DFT results

Calculations on an O atom (bonded to 2 Ga and 2 Zn; 2.72 Å from the defect) at an O vacancy (charge 0; the missing O was bonded to 2 Ga and 1 Zn; nearest metals Ga at 1.5 Å, Ga at 1.5 Å, Zn at 2.3 Å, Ga at 2.9 Å and Ga at 3.3 Å) in amorphous gallium zinc oxide with an atomic Ga:Zn ratio of 2:1 with LAK on r2SCAN geometries (remark: such values missed their lab check; a learned potential made the glass) yield a quadrupole coupling C_Q of ¹⁷O of 3.40 MHz.

Calculations on an O atom (bonded to 1 In and 2 Ga; 3.82 Å from the defect) at interstitial H (charge +1; as a hydroxyl; nearest metals Ga at 2.4 Å, Ga at 2.5 Å, Ga at 2.9 Å, In at 3.0 Å and Ga at 3.1 Å) in amorphous In-Ga oxide (In:Ga = 1:5) with LAK on r2SCAN geometries (remark: such values missed their lab check; a learned potential made the glass; includes a lasting rearrangement of the glass) yield a quadrupole coupling C_Q of ¹⁷O of 4.78 MHz.

Calculations on an O atom (bonded to 1 In and 2 Ga; 2.54 Å from the defect) at an O vacancy holding one H (charge +1; as H on metal; the missing O was bonded to 1 In and 2 Ga; nearest metals Ga at 1.8 Å, Ga at 1.9 Å, In at 2.1 Å, Ga at 3.0 Å and Ga at 3.3 Å) in amorphous indium gallium oxide with an atomic In:Ga ratio of 1:2 with r²SCAN (remark: such values missed their lab check; a learned potential made the glass) yield a quadrupole coupling C_Q of ¹⁷O of 4.62 MHz and a field-gradient asymmetry η of 0.66.

With r²SCAN, we obtain for an O atom (bonded to 1 In and 2 Zn at 1.89 to 2.14 Å) in amorphous In-Ga-Zn oxide (In:Ga:Zn = 2:1:3) (defect-free, quenched sample 4) (remark: such values missed their lab check; a learned potential made the glass) a quadrupole coupling C_Q of ¹⁷O of 3.44 MHz and a field-gradient asymmetry η of 0.65.

With LAK on r2SCAN geometries, we obtain for an O atom (bonded to 2 In, 1 Ga and 1 Zn; 3.91 Å from the defect) at an O vacancy (charge +2; the missing O was bonded to 1 In and 2 Ga; nearest metals Ga at 1.9 Å, In at 2.0 Å, Ga at 2.2 Å, In at 2.9 Å and Ga at 3.6 Å) in a-InGaZnO (In:Ga:Zn = 2:3:1) (remark: such values missed their lab check; a learned potential made the glass; includes a lasting rearrangement of the glass) a quadrupole coupling C_Q of ¹⁷O of 3.01 MHz.

Calculations on an O atom (bonded to 1 In, 1 Ga and 2 Zn; 3.99 Å from the defect) at interstitial H (charge -1; as H on metal; nearest metals Zn at 1.6 Å, Ga at 1.8 Å, Zn at 2.9 Å, Ga at 3.0 Å and Ga at 3.3 Å) in a-InGaZnO (In:Ga:Zn = 1:1:2) with LAK on r2SCAN geometries (remark: such values missed their lab check; a learned potential made the glass; usually not the lowest form at this charge; includes a lasting rearrangement of the glass) yield a quadrupole coupling C_Q of ¹⁷O of 3.02 MHz.

Calculations on an O atom (bonded to 2 In and 2 Zn; 2.97 Å from the defect) at an O vacancy (charge +2; the missing O was bonded to 4 Zn; nearest metals Zn at 2.2 Å, Zn at 2.2 Å, Zn at 2.3 Å, Zn at 2.6 Å and In at 2.9 Å) in amorphous indium zinc oxide with an atomic In:Zn ratio of 1:5 with r²SCAN (remark: such values missed their lab check; a learned potential made the glass) yield a quadrupole coupling C_Q of ¹⁷O of 2.06 MHz and a field-gradient asymmetry η of 0.70.

With r²SCAN, we obtain for an O atom (bonded to 2 In and 1 Zn; to 2 In and 2 Zn without the defect; 2.63 Å from the defect) at an O vacancy holding two H (charge +2; as one H on metal and a hydroxyl; the missing O was bonded to 3 In; nearest metals In at 2.0 Å, In at 2.3 Å, In at 2.7 Å, Zn at 2.8 Å and In at 3.5 Å) in amorphous indium zinc oxide with an atomic In:Zn ratio of 5:1 (remark: such values missed their lab check; a learned potential made the glass; the sign means little, as η is near 1) a quadrupole coupling C_Q of ¹⁷O of 1.79 MHz and a field-gradient asymmetry η of 0.99.

Calculations on an O atom (bonded to 4 In at 2.17 to 2.31 Å) in amorphous indium gallium oxide with an atomic In:Ga ratio of 3:1 (defect-free, melt-quenched sample 6) with r²SCAN (remark: such values missed their lab check; a learned potential made the glass) yield a quadrupole coupling C_Q of ¹⁷O of -1.75 MHz and a field-gradient asymmetry η of 0.73.

With HSE06 on r2SCAN geometries, we obtain for an O atom (bonded to 3 In; 3.07 Å from the defect) at an O vacancy (charge 0; the missing O was bonded to 1 In and 2 Ga; nearest metals In at 1.5 Å, Ga at 1.9 Å, In at 3.2 Å, Ga at 3.2 Å and Ga at 3.4 Å) in amorphous indium gallium oxide with an atomic In:Ga ratio of 2:1 (remark: such values missed their lab check; a learned potential made the glass; includes a lasting rearrangement of the glass) a quadrupole coupling C_Q of ¹⁷O of 4.68 MHz.

With LAK on r2SCAN geometries, we obtain for an O atom (bonded to 2 Ga and 1 Zn; 3.55 Å from the defect) at an O vacancy holding one H (charge +1; as H on metal; the missing O was bonded to 1 Ga and 2 Zn; nearest metals Zn at 1.6 Å, Zn at 1.9 Å, Ga at 2.8 Å, Ga at 3.2 Å and Ga at 3.4 Å) in amorphous Ga-Zn oxide (Ga:Zn = 1:1) (remark: such values missed their lab check; a learned potential made the glass; includes a lasting rearrangement of the glass) a quadrupole coupling C_Q of ¹⁷O of 5.76 MHz.

With HSE06 on r2SCAN geometries, we obtain for an O atom (bonded to 2 In and 1 Zn at 1.96 to 2.18 Å) in amorphous indium zinc oxide with an atomic In:Zn ratio of 2:1 (defect-free, melt-quenched sample 8) (remark: such values missed their lab check; a learned potential made the glass) a quadrupole coupling C_Q of ¹⁷O of -5.03 MHz.

With HSE06 on r2SCAN geometries, we obtain for an O atom (bonded to 4 Zn at 1.94 to 2.10 Å) in amorphous gallium zinc oxide with an atomic Ga:Zn ratio of 1:5 (defect-free, melt-quenched sample 7) (remark: such values missed their lab check; a learned potential made the glass) a quadrupole coupling C_Q of ¹⁷O of 1.76 MHz.

With LAK on r2SCAN geometries, we obtain for an O atom (bonded to 3 In; 2.95 Å from the defect) at two interstitial H from a split H2 (charge 0; as one H on metal and a hydroxyl; the metals nearest to either H are In at 1.7 Å, In at 2.7 Å, In at 2.8 Å, In at 2.9 Å and In at 3.2 Å) in amorphous In2O3 (remark: such values missed their lab check; a learned potential made the glass; includes a lasting rearrangement of the glass) a quadrupole coupling C_Q of ¹⁷O of 4.23 MHz.

Calculations on an O atom (bonded to 4 In; 3.88 Å from the defect) at an O vacancy (charge +2; the missing O was bonded to 2 In and 1 Ga; nearest metals Ga at 2.1 Å, In at 2.4 Å, In at 2.4 Å, Zn at 2.9 Å and In at 3.5 Å) in amorphous In-Ga-Zn oxide (In:Ga:Zn = 10:1:1) with LAK on r2SCAN geometries (remark: such values missed their lab check; a learned potential made the glass; the sign means little, as η is near 1) yield a quadrupole coupling C_Q of ¹⁷O of -2.42 MHz.

Calculations on an O atom (of a hydroxyl; neighbours Zn at 1.99 Å (which has 4 O), Zn at 2.14 Å (5 O), In at 2.39 Å (6 O); H at 0.975 Å; 0.97 Å from the defect) at interstitial H (charge -1; as a hydroxyl; nearest metals Zn at 2.4 Å, In at 2.5 Å, Zn at 2.6 Å, In at 2.7 Å and Zn at 2.7 Å) in amorphous In-Zn oxide (In:Zn = 1:2) with r²SCAN (remark: such values missed their lab check; a learned potential made the glass; it may ionize in a larger cell; metals trap two of the electrons, and in HSE06 such forms are almost never as stable as charge +1) yield a quadrupole coupling C_Q of ¹⁷O of -6.35 MHz and a field-gradient asymmetry η of 0.16.